Within DFT-r2SCAN, MgZnO2 (Pmc21) with F on 3.12% of the O sites (1.3×10²¹ cm⁻³) (ordered alloy, periodic array of neutral dopants, site beside 2 Mg and 2 Zn, at the undoped r2SCAN lattice, site symmetry m, no spin-orbit coupling) (remark: not checked against measurements; another form is close in energy, and other methods may prefer it) is found to have a number of conduction-band electrons per donor of 1.

Within HSE06 on r2SCAN geometries, MgZnO2 (Pmc21) with Ce on 12.5% of the Mg sites (2.6×10²¹ cm⁻³) (ordered alloy, periodic array of neutral dopants, at the undoped r2SCAN lattice, no spin-orbit coupling) (remark: not checked against measurements; one dopant per cell can't show mixed charge states) is found to have a number of conduction-band electrons per donor of 1.

InGaZnO4 (R3m) with Sn on 4% of the Zn sites (4.9×10²⁰ cm⁻³) (crystal with Ga and Zn in separate layers, periodic array of neutral dopants, at the undoped r2SCAN lattice, no spin-orbit coupling) was studied in LAK on r2SCAN geometries (remark: not checked against measurements), where its number of conduction-band electrons per donor equals 2.

cubic BN (F-43m) with Sn on 3.12% of the B sites (2.7×10²¹ cm⁻³) (periodic array of neutral dopants, at the undoped r2SCAN lattice, no spin-orbit coupling) was studied in LAK on r2SCAN geometries (remark: not checked against measurements), where its number of conduction-band electrons per donor equals 1.

Within TASK on r2SCAN geometries, hexagonal GaN (P63mc) with Zr substituting for 2.78% of the Ga atoms (1.2×10²¹ cm⁻³) (periodic charge-neutral doping, pristine r2SCAN lattice constants, SOC not included) (remark: not checked against measurements) is found to have a number of conduction-band electrons per donor of 1.

InGaZnO4 (R3m) with B on 25% of the Zn sites (3.1×10²¹ cm⁻³) (crystal with Ga and Zn in separate layers, periodic array of neutral dopants, at the undoped r2SCAN lattice, site symmetry m, no spin-orbit coupling) was studied in HSE06 on r2SCAN geometries (remark: not checked against measurements; the host is distorted throughout the cell; another form is close in energy, and other methods may prefer it), where its number of conduction-band electrons per donor equals 1.

InAlP2 (P-4m2) with 6.25% of the P sites occupied by Te (1.4×10²¹ cm⁻³) (non-SOC calculation, ordered alloy host at its undoped r2SCAN lattice constants, periodic neutral impurity array) was studied in HSE06 on r2SCAN geometries (remark: not checked against measurements), where its number of conduction-band electrons per donor equals 1 and its calculated host E_g without dopants equals 2.266 eV.